First-principles data

Within rev-vdW-DF2, a layer of atomic N on the Pt(111) surface (4.2 N atoms/nm²) (remark: this method missed its lab check on pure metals; metastable, as a structure with two adatoms bonded lies lower) is found to have a mean adsorption energy per N atom (N taken from gaseous NH3 minus 3/2 H2, negative if exothermic) of 1.24 eV.
Within BEEF-vdW on rescaled rev-vdW-DF2 geometries, a layer of atomic N on the Rh(111) surface (10.6 N atoms/nm²) (remark: the same calculation in rev-vdW-DF2 missed its lab check on pure metals; metastable, as a structure with two adatoms bonded lies lower) is found to have a mean adsorption energy per N atom (N taken from gaseous NH3 minus 3/2 H2, negative if exothermic) of 1.26 eV.
a layer of atomic N on the Ni/Si-terminated NiSi(111) surface (axes b < a < c, 10.4 N atoms/nm²) was studied in BEEF-vdW on rescaled rev-vdW-DF2 geometries (remark: the same calculation in rev-vdW-DF2 missed its lab check on pure metals), where its mean adsorption energy per N atom (N taken from gaseous NH3 minus 3/2 H2, negative if exothermic) equals 0.27 eV.
a layer of atomic N on the Mo(110) surface (5.3 N atoms/nm²) was studied in BEEF-vdW on rescaled rev-vdW-DF2 geometries (remark: the same calculation in rev-vdW-DF2 missed its lab check on pure metals), where its mean adsorption energy per N atom (N taken from gaseous NH3 minus 3/2 H2, negative if exothermic) equals -0.88 eV.
a layer of atomic N on the Al-terminated θ-CuAl2(001) surface (9.6 N atoms/nm²) was studied in rev-vdW-DF2 (remark: this method missed its lab check on pure metals; the layer reconstructs the surface, and other reconstructions may be lower; metastable, as a structure with another adatom moved lies lower), where its mean adsorption energy per N atom (N taken from gaseous NH3 minus 3/2 H2, negative if exothermic) equals -0.66 eV.